compound & system & theory & remark & log10(r$_{net}$ / s⁻¹) per site at 250 °C, competing reactions neglected & log10(r$_{net}$ / s⁻¹) per site at 400 °C, competing reactions neglected & log10(r$_{net}$ / s⁻¹) per site at 550 °C, competing reactions neglected \\
\hline
OH-terminated amorphous SiO$_2$ (4.1 OH nm⁻²) & reaction O-H* + MoCl5 → O-MoCl4* + HCl at a full inhibitor layer of CF3COOH (bound by CF3COOH + OH* → C2O2F3* + H2O; 3.4 per nm²), lateral cell area 1.45 nm², under 10 Pa of gas & transition-state theory on optB88-vdW//r2SCAN+rVV10 & not checked against measurements; a higher saddle may lie on the way; one patch of a glass that a learned potential made; the slab has a lower form; with estimated vibrations & -16.7 & -13.1 & -10.8 \\